Calculated properties

crystal; case; theory; calculated VBM–CBM gap (at the transition state) [eV]
polar orthorhombic (Pca21) Hf0.5Zr0.5O2 with Sr on 3.12% of the cation sites and W on 3.12% of the cation sites; stress-free, one quasi-random Hf15Zr15SrWO64 cell, uniform polarization reversal with oxygen crossing the cation planes, through Pbcm; HSE06 on r2SCAN+rVV10 geometries; 3.83